Simulation summary

At the GGA-PBEsol level, NaBiSSe [R3m] shows a lowest zone-centre optic mode frequency (negative when imaginary) of 83.00 cm⁻¹. At the PET-MAD-S 1.6 (machine-learned potential) level, HfTi2V2N5 [No. 71] shows a lowest zone-centre optic mode frequency (negative when imaginary) of 66.05 cm⁻¹. According to GGA-PBEsol, ordered Ta0.5Nb0.5Ru [No. 123] has a lowest zone-centre optic mode frequency (negative when imaginary) of 113.7 cm⁻¹. According to GGA-PBE, Ba3SrBi2 [Immm] has a lowest zone-centre optic mode frequency (negative when imaginary) of 36.57 cm⁻¹. According to GGA-PBEsol, Mo2AsP [Pmn21] has a lowest zone-centre optic mode frequency (negative when imaginary) of 139.8 cm⁻¹. According to PET-OMat-S (machine-learned potential), TaW2Si6 [No. 69] has a lowest zone-centre optic mode frequency (negative when imaginary) of 121.0 cm⁻¹. At the GGA-PBEsol level, BaSrZnAs2 [No. 156] shows a lowest zone-centre optic mode frequency (negative when imaginary) of 58.71 cm⁻¹. According to GGA-PBEsol, LiCo2GaO4 [No. 12] has a lowest zone-centre optic mode frequency (negative when imaginary) of -88.93 cm⁻¹. At the GGA-PBEsol level, ordered Sn0.5Ge0.25Si0.25 [No. 156] shows a lowest zone-centre optic mode frequency (negative when imaginary) of 37.40 cm⁻¹. According to PET-OMAD-S (machine-learned potential), AgCuIn4 [I422] has a lowest zone-centre optic mode frequency (negative when imaginary) of 59.33 cm⁻¹. According to MACE-MPA-0 (machine-learned potential), Li2TaNbO6 [Amm2] has a lowest zone-centre optic mode frequency (negative when imaginary) of 60.48 cm⁻¹. At the PET-OMat-S (machine-learned potential) level, Rh2CoNi2Al5 [No. 12] shows a lowest zone-centre optic mode frequency (negative when imaginary) of 119.4 cm⁻¹. According to MACE-MPA-0 (machine-learned potential), Hf2Ta3C5 [No. 139] has a lowest zone-centre optic mode frequency (negative when imaginary) of 94.92 cm⁻¹. According to GGA-PBE, In6Al [No. 12] has a lowest zone-centre optic mode frequency (negative when imaginary) of 26.92 cm⁻¹. At the PBE+D3(BJ) level, CeZrO2S2 [No. 160] shows a lowest zone-centre optic mode frequency (negative when imaginary) of 88.60 cm⁻¹. At the PET-OMat-S (machine-learned potential) level, BaSeS [No. 9] shows a lowest zone-centre optic mode frequency (negative when imaginary) of 49.01 cm⁻¹. According to GGA-PBE, NiCuAl [No. 156] has a lowest zone-centre optic mode frequency (negative when imaginary) of 104.8 cm⁻¹. According to PET-OMat-S+D3(BJ) (machine-learned potential), Hf2Sn2S3Se5 [No. 8] has a lowest zone-centre optic mode frequency (negative when imaginary) of 36.91 cm⁻¹. According to GGA-PBE, ZrSiC2 [No. 186] has a lowest zone-centre optic mode frequency (negative when imaginary) of 47.55 cm⁻¹. According to MACE-MPA-0 (machine-learned potential), ordered AlP0.5As0.5 [No. 160] has a lowest zone-centre optic mode frequency (negative when imaginary) of 95.79 cm⁻¹.